Within DFT (LDA), TiPtCu2 (No. 139) is found to have an enthalpy of formation of -0.44 eV per atom.
Hf2ZrCN2 (P3m1) was studied in optB86b-vdW, where its enthalpy of formation equals -1.71 eV per atom.
Within DFT-HSE06, MnIn2S2Se2 (No. 1) is found to have an enthalpy of formation of -0.81 eV per atom.
Within rSCAN, NiCu2Al3 (P-3m1) (remark: doubtful: it includes the strain energy of another functional's geometry) is found to have an enthalpy of formation of -0.37 eV per atom.
Within DFT-r2SCAN, Ca3NF3 (No. 221) is found to have an enthalpy of formation of -3.10 eV per atom.
Within MACE-MPA-0 (machine-learned potential), Au3AgNi2 (No. 123) is found to have an enthalpy of formation of 0.05 eV per atom.
CdPbTeO6 (No. 149) was studied in SevenNet-l3i5 (machine-learned potential), where its enthalpy of formation equals -0.97 eV per atom.
Within PBEsol+D3(BJ), In2S2Te (No. 71) (remark: doubtful: it includes the strain energy of another functional's geometry) is found to have an enthalpy of formation of -0.41 eV per atom.
Within DFT-HSE06, Fe2CoMn2Ni (No. 99) (remark: doubtful: it relaxed to a cell whose proportions differ from the given one's by over 8%) is found to have an enthalpy of formation of 0.03 eV per atom.
Within SevenNet-0+D3(BJ) (machine-learned potential), ZnCd2O3 (No. 36) is found to have an enthalpy of formation of -1.19 eV per atom.
LiAgCu (No. 44) was studied in DFT (LDA), where its enthalpy of formation equals -0.06 eV per atom.
Within PET-OMAD-S (machine-learned potential), Sc4As3Se (Pm-3m) is found to have an enthalpy of formation of -1.53 eV per atom.